First-principles data

Compound & Symmetry & Case & Theory & Remark & Result \\
\hline
ordered Hf$_{0.5}$Zr$_{0.5}$O$_{2}$ & #7 & Sc$_\text{Hf}$–H$_\text{i}$ complex, polar orthorhombic phase, Hf and Zr in alternate (001) planes, charge -1, spin 1/2, about C1 symmetry, nucleus: Zr with 7 O at 2.06 to 2.30 Å, with the most spin & r2SCAN on HSE06 geometries & not checked against measurements; this charge is never the stable one & quadrupole coupling eQVzz/h of ⁹¹Zr 27.2 MHz \\
m-zirconium dioxide & - & Sr$_\text{Zr}$–V$_\text{O}$ complex, charge +1, spin 1/2, on the O site with 3 Zr at a mean 2.09 Å, about C1 symmetry, nucleus: Zr with 7 O at 2.02 to 2.38 Å, 2.34 Å from the atom with the most spin & PBEsol on HSE06 geometries & this charge is never the stable one & quadrupole coupling eQVzz/h of ⁹¹Zr -35.1 MHz; net spin on the atom (in its Voronoi cell) -0.008 electrons \\
zircon (ZrSiO$_{4}$) & - & Al$_\text{Si}$, charge 0, spin 1/2, about Cs symmetry, nucleus: Zr with 8 O at 2.07 to 2.30 Å, 2.22 Å from the atom with the most spin & r2SCAN on HSE06 geometries & a lower, rearranged state exists; the sign means little, as η is near 1 & quadrupole coupling eQVzz/h of ⁹¹Zr -17.1 MHz \\